Computed values

With spin-polarised G0W0@HSE06, we obtain for CaIrO3-type iron(III) oxide a margin from the conduction edge up to the lowest empty d level by G0W0 from HSE06 of 0.00 eV. Calculations on perovskite potassium nickel trifluoride (start: HSE06) with spin-polarised G0W0@HSE06 yield a margin from the conduction edge up to the lowest empty d level by G0W0 from HSE06 of 0.00 eV. Calculations on nickel trihydroxide in R3 (start: HSE06) with spin-polarised G0W0@HSE06 yield a margin from the conduction edge up to the lowest empty d level by G0W0 from HSE06 of 0.00 eV. With spin-polarised G0W0@HSE06, we obtain for iron(III) antimonate in I41md (start: HSE06) a margin from the conduction edge up to the lowest empty d level by G0W0 from HSE06 of 0.60 eV. With spin-polarised G0W0@HSE06, we obtain for rock-salt manganese monoxide (start: HSE06) a margin from the conduction edge up to the lowest empty d level by G0W0 from HSE06 of 2.03 eV. Calculations on FeO in Immm (start: HSE06) with spin-polarised G0W0@HSE06 yield a margin from the conduction edge up to the lowest empty d level by G0W0 from HSE06 of 1.10 eV. With spin-polarised G0W0@HSE06, we obtain for Fe3TaO6 in P1 (start: HSE06) a margin from the conduction edge up to the lowest empty d level by G0W0 from HSE06 of 0.00 eV. Calculations on cubic rubidium nickel fluoride in Pm-3m with spin-polarised G0W0@HSE06 yield a margin from the conduction edge up to the lowest empty d level by G0W0 from HSE06 of 0.00 eV. With spin-polarised G0W0@HSE06, we obtain for chromium difluoride in P21/c a margin from the conduction edge up to the lowest empty d level by G0W0 from HSE06 of 1.09 eV. Calculations on KZnCrO3 in R3m (start: HSE06) with spin-polarised G0W0@HSE06 yield a margin from the conduction edge up to the lowest empty d level by G0W0 from HSE06 of 0.95 eV. With spin-polarised G0W0@HSE06, we obtain for CdCrF4 in P21/c (start: HSE06) a margin from the conduction edge up to the lowest empty d level by G0W0 from HSE06 of 2.22 eV. With spin-polarised G0W0@HSE06, we obtain for NiMnS2 in R-3m (start: HSE06) a margin from the conduction edge up to the lowest empty d level by G0W0 from HSE06 of 0.00 eV. With spin-polarised G0W0@HSE06, we obtain for iron(II) chromate in I-4 (start: HSE06) a margin from the conduction edge up to the lowest empty d level by G0W0 from HSE06 of 0.00 eV. With spin-polarised G0W0@HSE06, we obtain for CoCrF6 in I4/m (start: HSE06) a margin from the conduction edge up to the lowest empty d level by G0W0 from HSE06 of 0.00 eV. With spin-polarised G0W0@HSE06, we obtain for CdNi2O3 in P-3m1 (start: HSE06) a margin from the conduction edge up to the lowest empty d level by G0W0 from HSE06 of 1.91 eV. Calculations on NiMnF6 in R-3 (start: HSE06) with spin-polarised G0W0@HSE06 yield a margin from the conduction edge up to the lowest empty d level by G0W0 from HSE06 of 0.00 eV.